1. monoclinic hafnia, calcium dopant on a hafnium site complexed with lithium at an interstitial site: HSE06 (remark: the host may rearrange around Ca_Hf–Li_i(+1)) metastable transition level above valence band (+1/0) 1.18 eV, metastable transition level below conduction band (+1/0) 4.50 eV